V7Ge (I4/mmm), (100) surface, 10.5 Å film
functional: DFT (PBEsol)
vacuum work function: 4.67 eV

YbCdSn (P-62m), (10-10) surface, 6.5 Å slab
functional: DFT (r2SCAN)
vacuum work function: 3.47 eV

HfMo2N3 (P6322), (10-10) surface, 4.3 Å film
functional: hybrid DFT (HSE06)
vacuum work function: 3.33 eV

Sr3Al2Sn2 (Immm), (100) surface, 6.7 Å slab
functional: hybrid DFT (HSE06)
vacuum work function: 3.11 eV

MoIr3Al2 (P4/mmm), (110) surface, 12.2 Å slab
functional: hybrid DFT (HSE06)
vacuum work function: 4.77 eV

CoPtZn2 (Fm-3m), (110) surface, 6.2 Å slab
functional: HSE03
vacuum work function: 4.66 eV

Pt3TeS2Se3, As_Se (site 3 of 3) in a sheet, 1 of 9 replaced
functional: r2SCAN+SOC
remark: doubtful
vacuum work function: 5.29 eV

CuZn3Ga (Cmcm), (010) surface, 23.0 Å slab
functional: HISS
remark: doubtful
vacuum work function: 3.96 eV

V2MoSi (Ama2), (110) surface, 7.7 Å slab
functional: DFT (PBEsol)
vacuum work function: 4.22 eV

MgSc3In2 (P4/mmm), (110) surface, 5.0 Å film
functional: hybrid DFT (HSE06)
vacuum work function: 4.07 eV

Hf2TaSe6, neutral V_Hf in a sheet, supercell size: 27 atoms
functional: DFT (r2SCAN)
remark: doubtful
vacuum work function: 5.90 eV

MnRuSe2 (P-4m2), sheet, 2 layers
functional: rVV10
vacuum work function: 4.37 eV